Calculated properties

Within r²SCAN, the (111) surface of PbW2O8 (P2/c) is found to have a surface energy γ of 0.5 J m-2.
Within r²SCAN, Mn4Fe3Al (Cm) is found to have an atomic volume of 13 Å³/atom.
Within PBEsol, MoB3 (R-3m) is found to have a bulk modulus K of 283 GPa.
Within r²SCAN, BaNb2O6(001) surface (Pbam) (remark: about 0.7 eV more on a face of like energy) is found to have a χ (semilocal DFT) of 2.63 eV and an E_vac − E_VBM (semilocal DFT) of 5.77 eV.
Within r²SCAN, CaZrSi2O7 (C2) is found to have a mass density of 3.64 g cm⁻³, a formation energy ΔE_cp relative to the most competing phases of 9 meV per atom and a cohesive energy (E_coh) of 6.71 eV/atom. As measured, CaZrSi2O7 (C2) has a density of 3.624 g/cm³ (gittinsite, calculated from cell, X-ray).
Within r²SCAN, Sc16AgAl47(213) surface (I4/mmm) is found to have a surface energy γ of 1.6 J m-2.
Within r²SCAN, Y2ZnSe (Cmcm) is found to have a magnetic moment of 0.0 μB per atom.
Within r²SCAN, SrGaAs (Pnma) is found to have a bulk modulus K of 45 GPa.